First-principles data

## hexagonal Ru (P63/mmc, hexagonal), defect pair of aluminum and off-center fluorine, each replacing one ruthenium atom,, 96-site supercell, 3.19 Å apart, on lattice sites 2.65 Å apart, sharing no host neighbours, F beside 3 Ru
RPBE on rescaled r²SCAN geometries results
remark: the same calculation in r2SCAN missed its lab check on indium's pairs in Cu and Ag; may include binding to the vacancy beside F; the interaction reaches far, so further shells and periodic images may matter
binding energy (positive if they attract): 0.224 eV

## one Si atom on unsupported pristine single-layer graphene
HSE06-D3(BJ) on r²SCAN+rVV10 geometries results
remark: barely checked against measurements
binding energy (at its deepest site, against the free atom, positive if bound): 0.54 eV